With HSE06, we obtain for the (110) surface plane of monoclinic MgCaF₄ (C2/c, no. 15) (9.6 Å thin film) a calculated energy band gap of 7.91 eV.

Calculations on the (110) surface plane of tetragonal Cu₃Ag₇ (P4mm, no. 99) (4.0 Å thin film) with optPBE-vdW yield a calculated energy band gap of 0.00 eV.

With r2SCAN, we obtain for tetragonal Au₂InSb (P4/mmm, no. 123) a calculated energy band gap of 0.00 eV.

With HSE06, we obtain for the (100) surface of SrMg2Ag4 (I4/mmm) (7.2 Å film) a calculated energy band gap of 0.00 eV.

With PBEsol, we obtain for the (001) surface of NbPt2Pd6 (C2/m) (17.7 Å film) a calculated energy band gap of 0.00 eV.

Calculations on the (11-20) surface plane of trigonal ZrLiCsF₆ (P312, no. 149) (8.2 Å thin film) with HSE06 yield a calculated energy band gap of 6.48 eV.

With HSEsol, we obtain for tetragonal NbZr₂Si₂ (P4/mbm, no. 127) a calculated energy band gap of 0.00 eV.

With PBE0@PBE, we obtain for monoclinic Bi₂Sb₂STe₅ (Cm, no. 8) a calculated energy band gap of 0.95 eV.